Simulation summary

Ni2Co3Y(30-31) slab (P6/mmm, hexagonal)
functional: DFT-r2SCAN
work function Φ: 3.90 eV

Mn2ScB2(112) slab (I4/mmm, tetragonal)
functional: DFT-r2SCAN
work function Φ: 4.55 eV

OsSc3C4(001) slab (Immm, orthorhombic)
functional: DFT-r2SCAN
work function Φ: 2.15 eV

Co4ScGe6(001) slab (I-42m, tetragonal), treated as non-magnetic
functional: DFT-r2SCAN
work function Φ: 5.07 eV

GaCoMg(001) slab (Cmcm, orthorhombic)
functional: DFT-r2SCAN
work function Φ: 3.28 eV

RuLa2(001) slab (Pnma, orthorhombic)
functional: DFT-r2SCAN
work function Φ: 2.49 eV

Bi2Ca3O(010) slab (Pbam, orthorhombic)
functional: r2SCAN+rVV10
work function Φ: 2.14 eV

Magnéli phase V5O9(10-2) slab
functional: r2SCAN+rVV10
work function Φ: 4.97 eV

GdLa2O3(130) slab (Immm, orthorhombic)
functional: DFT-r2SCAN
work function Φ: 2.74 eV

In5AuSr2(132) slab (Cmcm, orthorhombic)
functional: DFT-r2SCAN
work function Φ: 3.63 eV

Ac3SiTe2(103) slab (Fddd, orthorhombic)
functional: r2SCAN+rVV10
work function Φ: 2.81 eV

Pt2Si (I4/mmm), (213) surface
functional: DFT-r2SCAN
work function Φ: 5.17 eV
experiment: Pt2Si (I4/mmm): work function 5.6 eV

Hf2MgN3(010) slab (Pnma, orthorhombic)
functional: DFT-r2SCAN
work function Φ: 2.16 eV

CuAu-I-type platinum manganese(101) slab
functional: DFT-r2SCAN
work function Φ: 4.92 eV

C14 Be2W(11-20) slab (P63/mmc, hexagonal)
functional: DFT-r2SCAN
work function Φ: 4.89 eV

GaTi3O(130) slab (Cmcm, orthorhombic)
functional: DFT-r2SCAN
work function Φ: 3.96 eV